{"compound": "Sc4C2BiS", "space_group": "P-6m2", "method": "r2SCAN", "color coordinate L*": 71, "a*": -1, "CIELAB b* (+ yellow, − blue)": 1, "chroma C*": 2}
{"compound": "V3CP", "space_group": "Pnma", "method": "r2SCAN", "color coordinate L*": 80, "a*": -1, "CIELAB b* (+ yellow, − blue)": 1, "chroma C*": 2}
{"compound": "SrZnAl3 intermetallic", "space_group": "I-4m2", "method": "r2SCAN", "color coordinate L*": 80, "a*": 3, "CIELAB b* (+ yellow, − blue)": -4, "chroma C*": 5}
{"compound": "Ba3Mg2Zn4 intermetallic", "space_group": "C2/m", "method": "r2SCAN", "color coordinate L*": 78, "a*": 9, "CIELAB b* (+ yellow, − blue)": 3, "chroma C*": 9}
{"compound": "W2RhPt6", "space_group": "C2/m", "method": "r2SCAN", "color coordinate L*": 84, "a*": 1, "CIELAB b* (+ yellow, − blue)": 1, "chroma C*": 1}
{"compound": "La4RuIr intermetallic", "space_group": "C2/c", "method": "r2SCAN", "color coordinate L*": 75, "a*": 1, "CIELAB b* (+ yellow, − blue)": 2, "chroma C*": 2}
{"compound": "ScHfRu intermetallic", "space_group": "Amm2", "method": "r2SCAN", "color coordinate L*": 77, "a*": 3, "CIELAB b* (+ yellow, − blue)": 3, "chroma C*": 4}
{"compound": "La2Pd2Si", "space_group": "C2/c", "method": "r2SCAN", "color coordinate L*": 77, "a*": -1, "CIELAB b* (+ yellow, − blue)": 8, "chroma C*": 8}
{"compound": "Zr3TiN4", "space_group": "Pm-3m", "method": "r2SCAN", "color coordinate L*": 95, "a*": -10, "CIELAB b* (+ yellow, − blue)": 31, "chroma C*": 33}
{"compound": "ZrAuGaSn intermetallic", "space_group": "Pmmm", "method": "r2SCAN", "color coordinate L*": 79, "a*": -2, "CIELAB b* (+ yellow, − blue)": -3, "chroma C*": 3}
{"compound": "lanthanum platinum copper germanide (La3Pt2Cu2Ge4)", "space_group": "Immm", "method": "r2SCAN", "color coordinate L*": 72, "a*": -2, "CIELAB b* (+ yellow, − blue)": 5, "chroma C*": 6}
{"compound": "barium nickel antimonide (BaNiSb2)", "space_group": "Cmcm", "method": "r2SCAN+rVV10", "color coordinate L*": 73, "a*": 1, "CIELAB b* (+ yellow, − blue)": 3, "chroma C*": 3}